Calculations on neutral antisite Mn on the B sublattice (Mn$_{\mathrm{B}}$) in manganese diboride (MnB$_2$) (space group P6/mmm, No. 191) (supercell size: 24 atoms, chemical potential limit: Mn-rich) with GGA-PBE (remark: doubtful: it includes the strain energy of another functional's geometry) yield a defect formation energy of 3.53 eV. Calculations on a neutral O interstitial in ZrTa4C5 (space group C2/m) (30-atom cell, from the pure elements) with GGA-PBEsol yield a defect formation energy of 1.56 eV. With PET-OMat-S (machine-learned potential), we obtain for neutral antisite Mn on the Si sublattice (Mn$_{\mathrm{Si}}$) in Heusler-type trimanganese silicide (supercell size: 32 atoms, chemical potential limit: Mn-rich) a defect formation energy of 0.31 eV. With PBE+D4, we obtain for the neutral Mg self-interstitial (Mg$_{\mathrm{i}}$) in ordered Mg$_{0.25}$Cd$_{0.75}$S (space group Amm2, No. 38) (pure-element reservoirs, 32-atom supercell) (remark: doubtful: it includes the strain energy of another functional's geometry) a defect formation energy of 1.20 eV. With vdW-DF2, we obtain for a neutral Li interstitial in Sc2GaAlO6 (space group R3) (40-atom cell, from the pure elements) (remark: doubtful: it includes the strain energy of another functional's geometry) a defect formation energy of 1.83 eV. With revPBE, we obtain for a neutral missing Al atom (v$_{\mathrm{Al}}$) (site 2 of 2) in GaAl$_2$N$_3$ (space group P3m1, No. 156) (pure-element reservoirs, 24-atom supercell) (remark: doubtful: it includes the strain energy of another functional's geometry) a defect formation energy of 8.51 eV. Calculations on a neutral missing In atom (v$_{\mathrm{In}}$) in InCu$_3$O$_2$ (space group R$\bar{3}$m, No. 166) (pure-element reservoirs, 24-atom supercell) with GGA-PBE yield a defect formation energy of 0.59 eV. Calculations on a neutral missing Sn atom (v$_{\mathrm{Sn}}$) in ordered Sn$_{0.125}$Si$_{0.375}$Ge$_{0.5}$ (space group Amm2, No. 38) (pure-element reservoirs, 32-atom supercell) with PET-OMAD-S (machine-learned potential) yield a defect formation energy of 1.81 eV. With GGA-PBE, we obtain for a neutral As vacancy (next to 4 Al) in GaAl2PAs2 (space group P3m1) (under +1.5% of biaxial strain in the (0001) plane (on the ordered crystal's own axes), 24-atom cell, from the pure elements) a defect formation energy of 3.85 eV. With PBE+D3(BJ), we obtain for a neutral interstitial H atom (H$_{\mathrm{i}}$) in MoVS$_2$Te$_2$ (space group P3m1, No. 156) (pure-element reservoirs, 24-atom supercell) a defect formation energy of -0.17 eV. Calculations on a neutral Nb-on-Ta antisite in TaNbC2 (space group Pmm2) (32-atom cell, from the pure elements) with SevenNet-0 (machine-learned potential) yield a defect formation energy of 0.17 eV. Calculations on a neutral missing Cl atom (v$_{\mathrm{Cl}}$) in rock-salt lithium chloride (supercell size: 32 atoms, chemical potential limit: Li-rich) with MACE-MPA-0+D3(BJ) (machine-learned potential) yield a defect formation energy of -0.71 eV. Calculations on a neutral missing Si atom (v$_{\mathrm{Si}}$) (site 2 of 2) in ordered BeHf$_{0.25}$Ti$_{0.75}$Si (space group P2/m, No. 10) (pure-element reservoirs, 24-atom supercell) with MACE-MPA-0 (machine-learned potential) yield a defect formation energy of 2.55 eV. With LDA, we obtain for a neutral Sn vacancy in Mg2TiSnO6 (space group R3) (40-atom cell, from the pure elements) (remark: doubtful: it includes the strain energy of another functional's geometry) a defect formation energy of 10.56 eV. Calculations on a neutral Sb vacancy (next to 1 Al and 3 Ga) in GaAl3AsSb3 (space group R3m) (32-atom cell, from the pure elements) with GGA-PBE yield a defect formation energy of 2.64 eV. Calculations on a neutral Se-on-S antisite (site 2 of 4) in Mo3S4SeTe (space group Cm) (27-atom cell, from the pure elements) with r2SCAN+D3(BJ)-ATM+SOC (remark: doubtful: it includes the strain energy of another functional's geometry) yield a defect formation energy of 0.46 eV. Calculations on a neutral missing Si atom (Va$_{\mathrm{Si}}$) (site 2 of 2) in VWSi$_2$C$_4$ (space group P3m1, No. 156) (pure-element reservoirs, 32-atom supercell) with r²SCAN (remark: doubtful: it includes the strain energy of another functional's geometry) yield a defect formation energy of 3.96 eV. With r²SCAN, we obtain for a neutral Ti vacancy (site 1 of 2) in SrTiO3 (space group P63/mmc) (30-atom cell, from the pure elements) (remark: doubtful: it includes the strain energy of another functional's geometry) a defect formation energy of 15.33 eV. Calculations on the neutral Li self-interstitial (Li$_{\mathrm{i}}$) in lithium hexafluorobismuthate (LiBiF$_6$) (space group R$\bar{3}$, No. 148) (pure-element reservoirs, 32-atom supercell) with LDA (remark: doubtful: it includes the strain energy of another functional's geometry) yield a defect formation energy of -5.31 eV. Calculations on a neutral B vacancy (site 2 of 2) in FeNiB2 (space group Amm2) (24-atom cell, from the pure elements) with r²SCAN (remark: doubtful: it includes the strain energy of another functional's geometry) yield a defect formation energy of 0.92 eV. With GGA-PBEsol, we obtain for a neutral Sn vacancy in Mg2SnS3 (space group Immm) (30-atom cell, from the pure elements) a defect formation energy of 0.17 eV. With GGA-PBE, we obtain for a neutral Cu interstitial in Ba2ScTaO6 (space group Amm2) (30-atom cell, from the pure elements) a defect formation energy of 4.66 eV. With GGA-PBEsol, we obtain for neutral antisite Ga on the Sb sublattice (Ga$_{\mathrm{Sb}}$) (site 5 of 5) in Ga$_5$AlAsSb$_5$ (space group Pmm2, No. 25) (pure-element reservoirs, 24-atom supercell) (remark: doubtful) a defect formation energy of 1.01 eV. Calculations on a neutral Ti vacancy in TiAs (space group P63/mmc) (32-atom cell, As-rich) with GGA-PBEsol yield a defect formation energy of 0.62 eV. With GGA-PBE, we obtain for a neutral missing Ag atom (v$_{\mathrm{Ag}}$) (site 2 of 2) in Ag$_3$Cu$_3$Sn$_2$ (space group Pmm2, No. 25) (-0.75% biaxial strain in the (100) plane of the ordered structure, 32-atom supercell, referenced to the pure elements) (remark: doubtful: it includes the strain energy of another functional's geometry) a defect formation energy of -0.49 eV. With GGA-PBE, we obtain for a neutral Ge interstitial in Si4Ge3Sn (space group P3m1) (32-atom cell, from the pure elements) a defect formation energy of 1.97 eV. With WC, we obtain for a neutral Al interstitial in ScAlN2 (space group P3m1) (36-atom cell, from the pure elements) (remark: doubtful: it includes the strain energy of another functional's geometry) a defect formation energy of 5.06 eV. Calculations on a neutral missing O atom (v$_{\mathrm{O}}$) (site 4 of 4) in ordered Ge$_{0.25}$Si$_{0.75}$O$_2$ (space group P2/m, No. 10) (pure-element reservoirs, 48-atom supercell) with GGA-PBE yield a defect formation energy of 6.27 eV. Calculations on a neutral missing Ge atom (v$_{\mathrm{Ge}}$) in ordered MgGe$_{0.5}$Si$_{0.5}$O$_3$ (space group R3, No. 146) (pure-element reservoirs, 40-atom supercell) with vdW-DF2 (remark: doubtful: it includes the strain energy of another functional's geometry) yield a defect formation energy of 8.24 eV. With MACE-MPA-0 (machine-learned potential), we obtain for a neutral Te vacancy (6-fold site) in a sheet of Sb2SSeTe (20-atom cell, from the pure elements) a defect formation energy of 1.11 eV. With GGA-PBEsol, we obtain for a neutral missing Sn atom (v$_{\mathrm{Sn}}$) (site 2 of 4) in Sn$_4$Ge$_2$Se$_3$Te$_3$ (space group P3m1, No. 156) (pure-element reservoirs, 36-atom supercell) a defect formation energy of 0.81 eV. Calculations on the neutral Sb self-interstitial (Sb$_{\mathrm{i}}$) in ordered In$_{0.8}$Ga$_{0.2}$Sb (space group R3m, No. 160) (pure-element reservoirs, 30-atom supercell) with r²SCAN (remark: doubtful: it includes the strain energy of another functional's geometry) yield a defect formation energy of 2.39 eV.